tetragonal Ni2ZrSi2 [I4/mmm], point defect Ag_Zr, 1 in 5 | DFT (PBEsol) | DOS near E_F (about ±0.4 eV): 0.564 states/eV per atom
monoclinic In4P2AsSb [Pm], point defect Sb_In (q = 0) (site 7 of 8), 32-atom cell | BEEF-vdW (remark: doubtful) | total spin moment m_s of the cell: 0.109 μB | largest local magnetic moment (spin contribution): 0.012 μB
tetragonal AuMg2BaSi(100) [I4mm], 9.1 Å film | rMS-RPBEl (remark: doubtful: it includes the strain energy of another functional's geometry) | surface energy: 0.8 J/m²
W4Te5S3 [Cm] | vdW-DF-C09 (remark: doubtful) | conduction-band effective mass: 0.48 m_e
monoclinic Ta2Hf2Se7Te [Pm], point defect Ta_i (q = 0), 24-atom cell, from the pure elements | PET-OMAD-S (machine-learned potential) (remark: doubtful: it includes the strain energy of another functional's geometry) | formation energy E_f: 0.1 eV
rhombohedral Cd5S2Se3(11-20) [R3m], 6.3 Å film | HISS | EA: 3.7 eV
hexagonal Al3Ti4(0001) [P63/m], 11.2 Å film | HSE06 hybrid DFT (remark: doubtful: it includes the strain energy of another functional's geometry) | surface energy: 2.0 J/m²
LiLuF4 [I41/a] | DFT (PBEsol) | static dielectric constant ε_0: 8